First-principles data

ordered In0.6Ga0.2Al0.2As0.6Sb0.4 (space group No. 8); MACE-MPA-0+D3(BJ) (machine-learned potential); polycrystalline P-wave velocity 3.886 km/s; v_t (polycrystal) 1.939 km/s; θ_D^el 212.3 K
BRbS2, slab cut parallel to the (11-20) plane, around 8 Å in thickness; GGA-PBEsol; ionization potential 4.06 eV